Calculations on Ga2AlB2As5 (Imm2) with DFT (PBEsol) yield a hole mass (harmonic mean over directions) of 0.194 m_e. With r2SCAN meta-GGA, we obtain for As1 La2 Te1 (Cmme) a formation energy of -1.9 eV per atom. Calculations on Ge1 Sn11 (P31m) (shear strain of +1.5% between the [0001] and [1$\bar{1}$00] directions) with r2SCAN meta-GGA yield a mean distance to the nearest neighbour of 2.762 Å, a shortest distance from Ge to its first shell of neighbours of 2.670 Å and a longest distance from Ge to its first shell of neighbours of 2.680 Å. With GFN1-xTB (tight binding), we obtain for Bi3SbTe6 (R-3m) (at 6 GPa) a volume of 27 Å³ per atom. Calculations on Be1 Hg2 Se1 Te2 (Imm2) with r2SCAN meta-GGA yield an electron effective mass of 0.05 electron masses. With RPA@r²SCAN, we obtain for silver bismuth ditelluride (R3m) (remark: doubtful: it includes the strain energy of another functional's geometry) a formation energy of 0.0 eV per atom. With PET-OMat-S (machine-learned potential), we obtain for Ni2NbGe2 (I4/mmm) a bulk modulus of 170 GPa. Calculations on Mg2ZrSiO6 (R3) with AM05 yield a volume of 10 Å³ per atom. Calculations on BaBiCuS$_{3}$ (barium bismuth copper sulfide) (Cmcm) with vdW-DF (remark: doubtful: it includes the strain energy of another functional's geometry) yield a formation energy of -1.1 eV per atom. Calculations on Ca$_{2}$FeTaO$_{6}$ (calcium iron tantalum oxide) (P4/mmm) with r2SCAN meta-GGA yield a volume of 12 Å³ per atom. With WC, we obtain for Cd4SeSTe2 (Aem2) an electron effective mass of 0.07 electron masses. With vdW-DF2, we obtain for kesterite-type copper zinc tin selenide (uniaxially strained by -2% along [100]) an energy relative to the unstrained cell of 1.092 meV/atom and a uniaxial stress, positive in tension of -0.639 GPa. With HSE06 hybrid DFT, we obtain for Ti$_{2}$CoNi$_{2}$Si$_{4}$ (titanium cobalt nickel silicide) (P$\bar{3}$m1) a density of states within about 0.2 eV of the Fermi level of 0.554 states/eV per atom, a shear modulus (Hill average) of 41.88 GPa, a Young's modulus (Hill average) of 116.0 GPa, an elastic constant C11 of 237.1 GPa, an elastic constant C12 of 170.0 GPa and an elastic constant C13 of 123.4 GPa. With PBEsol+SOC, we obtain for Br2 Cl4 Cs1 Rb1 Rh1 (I$\bar{4}$m2) a density of states within about 0.2 eV of the Fermi level of 0.853 states/eV per atom, a largest spin moment on one atom of 0.426 μB and a largest orbital moment on one atom, in size of 0.171 μB. With DD-RSH-CAM, we obtain for C$_{7}$H$_{5}$Br$_{2}$NO$_{2}$ (P$\bar{1}$) a computed smallest direct gap of 5.292 eV. Calculations on Li2RaTiSe4 (I-42m) with sX-LDA yield a computed band gap of 2.5 eV. Calculations on Mg2NiS4 (Imma) with DFT (PBEsol) yield a volume of 19 Å³ per atom. Calculations on Mo2N (I41/amd) (+1.6% uniaxial strain along [110]) with r2SCAN meta-GGA yield a computed band gap of 0.0 eV. Experimentally, unstrained Mo2N (phase not stated) has a band gap of 0 eV (a metal, no gap). With DFT (PBEsol), we obtain for CrFe2Co (I-4m2) (on the lattice of CrFe2Rh) (remark: doubtful) a density of states within about 0.2 eV of the Fermi level of 1.082 states/eV per atom, a mean Fermi velocity of 2.538 10⁵ m/s, a spin polarisation near the Fermi level of -59.76 % and a largest spin moment on one atom of 2.287 μB. Calculations on Hg2TlAlCl4 (Cm) with DD-r²SCANH yield a computed band gap of 2.4 eV. With DD-RSH-CAM, we obtain for C$_{10}$H$_{4}$Br$_{2}$N$_{4}$S$_{4}$ (P2$_{1}$/c) a computed band gap of 2.8 eV. Calculations on NbRuGe (niobium ruthenium germanide) (P$\bar{6}$m2) with WC yield a volume of 15 Å³ per atom. Calculations on Cl2 F3 Ge1 I1 (Cmce) (under 0.5 GPa) with r²SCAN+D3(BJ) yield a volume of 22 Å³ per atom. Calculations on Al7 As6 Ga1 Sb2 (Pm) with r2SCAN meta-GGA yield a formation energy of -0.5 eV per atom.